Simulation summary

Task: estimate the LAK on r²SCAN geometries result for a Zn atom (bonded to 4 O; 2.71 Å from the defect) at an O vacancy holding one H (charge -1; as H on metal; the missing O was bonded to 4 Zn; nearest metals Zn at 1.5 Å, Zn at 1.7 Å, In at 2.1 Å, Zn at 2.7 Å and Zn at 3.3 Å) in amorphous In-Ga-Zn oxide (In:Ga:Zn = 1:1:4) (remark: such values missed their lab check; a learned potential made the glass; it may ionize in a larger cell; metals trap two of the electrons, and in HSE06 such forms are almost never as stable as charge +1).
Answer: quadrupole coupling C_Q of ⁶⁷Zn 28.5 MHz

Q: What does scalar-relativistic r²SCAN give for an isolated neutral B–Cd atom pair (spin treatment: unrestricted, state: lowest found)?
A: The expectation value of S² (0.4 Å apart) is 0.76, the expectation value of S² (0.45 Å apart) is 0.76, the expectation value of S² (0.5 Å apart) is 3.75, the expectation value of S² (0.6 Å apart) is 0.76, the expectation value of S² (0.7 Å apart) is 0.76 and the expectation value of S² (0.8 Å apart) is 0.76.

Task: estimate the DFT (r2SCAN) result for an O atom (bonded to 3 Ga; 2.79 Å from the defect) (the lower in coupling of 2 such) at interstitial H (charge -1; as H on metal; nearest metals Ga at 1.5 Å, Ga at 2.3 Å, Ga at 3.0 Å, Ga at 3.4 Å and Ga at 3.5 Å) in amorphous Ga₂O₃ (remark: such values missed their lab check; a learned potential made the glass; usually not the lowest form at this charge; includes a lasting rearrangement of the glass).
Answer: quadrupole coupling C_Q of ¹⁷O 4.95 MHz and field-gradient asymmetry η 0.42

Task: estimate the B2GP-PLYP-D3(BJ)//ωB97X-D3(BJ) result for H atom loss from gaseous CH₂SiH₃ to form SiH₃CH (parent molecule: silylmethyl radical) (remark: not checked against measurements).
Answer: bond dissociation energy at 0 K 4.36 eV